DFT results

With r2SCAN, we obtain for ThNF in #166 a net magnetization of 0.00 μB per atom.
Calculations on BeCN2 in I-4m2 with HSE06 yield a calculated minimum direct band gap of 5.53 eV.
Calculations on LiBaVS4 in #40 with PBE yield a formation energy per atom of -1.34 eV atom⁻¹.
With PBE, we obtain for cubic Na3SbS4 a calculated energy band gap of 1.89 eV.
Calculations on P3N3Br3F3 in Cmc21 with r²SCAN+D4 yield a crystal density of 2.97 g/cm^3 and an energy relative to competing phases of 27 meV/atom.
With r2SCAN, we obtain for SmAu4Cd2 in #139 a formation energy per atom of -0.55 eV atom⁻¹.
Calculations on CsPb2ScO6 in C2/m with r²SCAN+rVV10 yield a bulk modulus B_0 of 47 GPa.
Calculations on Au2In2Bi in #164 (no spin) with r2SCAN yield an average volume per atom of 25.1 Å3/atom.
Calculations on Li6OF4 in #166 with r²SCAN+rVV10 yield a crystal density of 2.27 g/cm^3 and a cohesive energy E_c of 4.30 eV atom⁻¹.
With DD-r²SCANH with spin-orbit coupling, we obtain for defect chalcopyrite HgGa2Se4 a calculated energy band gap of 1.97 eV. Experiment gives it a band gap of 1.95 eV (defect chalcopyrite, 298 K).
Calculations on LiHF2 in #166 with HSE06 yield a calculated energy band gap of 10.68 eV.
Calculations on Li5AgO4 in #12 with r2SCAN yield a formation energy per atom of -1.42 eV atom⁻¹.